Computed values

Compound	Case	Method	Remark	ΔBE(P 2p3/2) vs. gas-phase PH3 (reference P bonded to 3 H) [eV]
AlN(0001), with three F for every four top Al atoms	P atom (bonded to 3 H, and to Al of the surface) of intact adsorbed PH3, coverage 1.00 per nm²	PBEsol ΔSCF on r2SCAN+rVV10 geometries	not checked against measurements; the slab has an unscreened polarization field; a bond of the surface opens	0.11